{"compound": "CdSiP2", "space_group": "No. 122", "method": "r2SCAN meta-GGA", "crystal density [g cm⁻³]": 3.97, "formation energy with respect to competing phases [meV/atom]": -114, "cohesive energy per atom [eV atom⁻¹]": 3.42, "measured": "density 4 g/cm³ (chalcopyrite)"}
{"compound": "MnK3O3", "space_group": "No. 14", "method": "r2SCAN meta-GGA", "crystal density [g cm⁻³]": 2.92, "formation energy with respect to competing phases [meV/atom]": -28, "cohesive energy per atom [eV atom⁻¹]": 3.76}
{"compound": "In3O4", "space_group": "No. 71", "method": "r2SCAN meta-GGA", "crystal density [g cm⁻³]": 6.53, "formation energy with respect to competing phases [meV/atom]": 173, "cohesive energy per atom [eV atom⁻¹]": 4.24, "total DOS at the Fermi energy [per eV per atom]": 0.01}
{"compound": "Cr4Te5", "space_group": "I4/m", "method": "r2SCAN meta-GGA", "crystal density [g cm⁻³]": 6.22, "formation energy with respect to competing phases [meV/atom]": 80, "cohesive energy per atom [eV atom⁻¹]": 3.18, "total DOS at the Fermi energy [per eV per atom]": 0.40}